crystal  space group  case  functional  remark  result
titanium molybdenum germanide (TiMoGe4)  C2/m, #12  V_Ge^{0} center (next to 5 Ge, 3 Mo and 2 Ti), calculated in a cell of 36 atoms  SOGGA  -  electronic DOS in a window of about ±0.4 eV centered on the Fermi energy 0.507 states/eV per atom
Zr6AlTe2  P31m  P substituting for Te, 1 in 6  r²SCAN+SOC  -  electronic DOS in a window of about ±0.4 eV centered on the Fermi energy 0.643 states/eV per atom
tantalum niobium germanide (TaNb2Ge6)  C222, #21  Bi_Ge center (next to 5 Ge, 2 Nb and 3 Ta), 16.7% Bi doping  DFT (r2SCAN)  -  electronic DOS in a window of about ±0.4 eV centered on the Fermi energy 0.358 states/eV per atom
MgPb3S4  R-3m  neutral S vacancy (next to 6 Pb), 32-atom cell, from the pure elements  DFT-LDA  doubtful: it includes the strain energy of another functional's geometry  energy of formation 2.43 eV
titanium indium nickel oxide (TiInNi2O6)  R3, #146  -  MGGAC  -  electronic DOS in a window of about ±0.4 eV centered on the Fermi energy 0.202 states/eV per atom; spin polarisation near the Fermi level 99.95 %; largest local magnetic moment (spin contribution) 1.434 Bohr magnetons
PdAuBi4  P21/c  (010) surface, 10.2 Å film  hybrid DFT (HSE06)  doubtful: it includes the strain energy of another functional's geometry  specific surface energy 0.29 J/m^2
gold gallium sulfide (AuGaS2)  R-3m, #166  N_S center, 1 out of 14  DFT (r2SCAN)  -  substitutional energy 2.60 eV
chromium silicide (Cr3Si4)  I4/mmm, #139  (110) face, 4.3 Å slab  r²SCAN+rVV10  -  specific surface energy 2.03 J/m^2
(110) intermetallic Sc4CoCu3 surface  P4/mmm, #123  4.5 Å slab  DFT (r2SCAN)  doubtful  specific surface energy 1.43 J/m^2
lead zirconium fluoride (PbZrF6)  Cmme, #67  -  DFT (PBEsol)  -  theoretical bandgap 4.99 eV
Sn6Te4Se  C2, #5  -  MS0  -  electronic DOS in a window of about ±0.4 eV centered on the Fermi energy 0.384 states/eV per atom
(0001) GeSi5 surface  R32, #155  12.7-Å-thick slab passivated with hydrogen  HISS  -  electron affinity χ 3.50 eV